{"compound": "N/Mo(100) at a coverage of 7.6 atoms/nm²", "system": "recoil ejection of Mo from the surface, kick along the outward normal to the Mo atom, which has 9 Mo-Mo and 4 Mo-N bonds to the surface and lies 0.35 Å below the highest atom, 0.79 nm² cell at 0 K, one trajectory after a recoil of 7.991 eV", "method": "r²SCAN molecular dynamics", "kinetic energy of the Mo along the normal (at 155.66 fs) [eV]": 0.78, "kinetic energy of the Mo along the normal (at 197.76 fs) [eV]": 0.61}